Q: What does RPBE//rev-vdW-DF2 give for hexagonal ZrCl3 (P6_3/mcm) (remark: not checked against measurements; has imaginary modes; open d shells are described poorly without a U)?
A: The harmonic enthalpy of formation at 298 K (from solid Zr and Cl2 gas at 1 bar) is -1.682 eV/atom.

Task: estimate the r2SCAN+rVV10//rev-vdW-DF2 result for orthorhombic B6C (Cmcm) (remark: not checked against measurements).
Answer: harmonic enthalpy of formation at 298 K -0.047 eV/atom